We ran r2SCAN+rVV10 on P42/nmc-phase Hf$_{0.5}$Zr$_{0.5}$O$_2$ whose cation sites are 3.12% Sr and whose O sites are 1.56% vacant, the vacancies compensating the dopant (coherent with the (111) plane of the polar phase at +2% biaxial strain, in its own most stable orientation, one SQS supercell (Zr$_{16}$Hf$_{15}$SrO$_{63}$)) (remark: the tetragonal cell is distorted, and is tetragonal only on average) and found that its mean Born effective charge of Sr is 2.58 e, its mean Born effective charge of Hf is 5.23 e, its mean Born effective charge of Zr is 5.36 e and its mean Born effective charge of O is -2.65 e.
We ran ωB97X-D3(BJ) on the gas-phase insertion SiHCl3 + SiF2 → SiHCl2SiClF2 and found that its Si-Cl distance (broken bond, in the product) is 3.56 Å, its Si-Cl Mayer bond order (broken bond, in the product) is 0.03, its Si-Si distance (new bond in the product) is 2.32 Å, its Si-Si Mayer bond order (new bond in the product) is 0.89, its Si-Cl distance (new bond in the product) is 2.02 Å and its Si-Cl Mayer bond order (new bond in the product) is 1.24.
When one impact of a neutral 35 eV Ar atom on pristine monoclinic HfO$_2$(-111) (incident along the normal, on a line that passes 0.80 Å from O 1.2 Å below the top and 1.59 Å from Hf 1.2 Å below the top, slab at 0 K, at the moment of the greatest force on the projectile) is calculated with r2SCAN molecular dynamics (remark: one trajectory, not a mean), the force on the projectile is 33.2 eV/Å, the distance from the projectile to the nearest O atom is 1.74 Å, the depth of the projectile (below the host's highest atom, negative above it) is 0.39 Å and the kinetic energy of the projectile is 8.80 eV.
We ran B2GP-PLYP-D3(BJ)//ωB97X-D3(BJ) on the gas-phase electron-impact dissociative ionization e + TaF$_2$Cl$_3$ → TaF$_2$Cl$_2$⁺ + Cl + 2e (remark: not checked against measurements) and found that its thermochemical threshold energy at 0 K is 11.38 eV.